Simulation summary

Ge(100)(2×1) with 0.5 ML SH and 0.5 ML H paired on each dimer, with SH confined to one side of the row, O atom (in ClMoO2; bonded to Mo; one of 2 alike) of the adsorbed product of the step S-H* + MoO2Cl2 → S-MoO2Cl* + HCl, at a coverage of 0.78/nm² / r²SCAN+rVV10 (remark: the product may have lower forms) / d_O-Mo: 1.71 angstrom / z coordinate relative to the highest non-hydrogen atom of the slab without adsorbate: -1.3 angstrom